When Ba3SiO5 (I4/mcm) (gap: HSE06, wavelength: 589, thickness: 500) is calculated with r2SCAN with spin-orbit coupling, by independent particles and with the shift to HSE06's gap, where absorption reaches 1 per μm (remark: 0.54 eV above the gap), the optical absorption edge (taken at α = 1 μm⁻¹, SOC included) is 5.52 eV. When monoclinic CaTe$_{2}$O$_{5}$ (No. 14) (gap: HSE06, wavelength: 589, thickness: 500) is calculated with r2SCAN with spin-orbit coupling, by independent particles and with the shift to HSE06's gap, where absorption reaches 1 per μm (remark: by direct transitions alone, 0.18 eV above the indirect gap), the optical absorption edge (taken at α = 1 μm⁻¹, SOC included) is 4.77 eV.